Simulation summary

CuFeO3 [P6_3/mmc]; r2SCAN+U; cell volume per atom: 10.4 Å^3/atom
TiMnSi4 [F222]; DFT (r2SCAN); cell volume per atom: 12.8 Å^3/atom